We ran DD-PBE0 on HSE06 geometries on a substitutional Y impurity at the Zr site neighboring a substitutional Ge impurity at the Zr site in monoclinic ZrO2 (charge 0, spin 1/2, about C1 symmetry, nucleus: Zr with 7 O at 2.07 to 2.21 Å, 2.18 Å from the atom with the most spin) (remark: a lower, rearranged state exists; the isotropic part lacks core polarization) and found that its anisotropic component (A∥ − A_iso)/2 of the ⁹¹Zr hyperfine tensor is 0.30 MHz.

When a substitutional W impurity at the Hf site neighboring a substitutional Al impurity at the Hf site in HfZrO4 (Pc) (polar orthorhombic phase, Hf and Zr in alternate (001) planes, charge -2, spin 3/2, about C1 symmetry, nucleus: Zr with 7 O at 2.05 to 2.29 Å, 3.42 Å from the atom with the most spin) is calculated with HSE06 (remark: hardly checked against measurements for such a metal; the isotropic part lacks core polarization), the anisotropic component (A∥ − A_iso)/2 of the ⁹¹Zr hyperfine tensor is -0.31 MHz.